Simulation summary

Task: estimate the r²SCAN result for BaPdO₃ (R3̄).
Answer: formation energy -1.48 eV/atom

Q: What does PET-OMAD-S (machine-learned potential) give for Au₅AgSi (P4/mmm)?
A: The elastic constant C44 is 34.93 GPa, the Poisson's ratio (Hill average) is 0.411, the longitudinal speed of sound in a polycrystal is 3.357 km/s, the transverse speed of sound in a polycrystal is 1.304 km/s and the elastic Debye temperature is 170.9 K.